According to LAK with a full core hole on r²SCAN geometries, an O atom (neighbours Ga at 1.80 Å (which has 5 O), In at 2.04 Å (6 O), Zn at 2.13 Å (6 O)) in amorphous In-Ga-Zn oxide (In:Ga:Zn = 2:3:1) (defect-free, quenched sample 1, 1 eV broadening, energy scale calibrated to ZnO's measured peak) (remark: not checked against measurements; a learned potential made the glass) has a peak cross-section of the O K-edge absorption (1st of 4 peaks) of 0.99 Mb, a peak cross-section of the O K-edge absorption (2nd of 4 peaks) of 0.77 Mb, a peak cross-section of the O K-edge absorption (3rd of 4 peaks) of 0.65 Mb and a peak cross-section of the O K-edge absorption (4th of 4 peaks) of 0.41 Mb.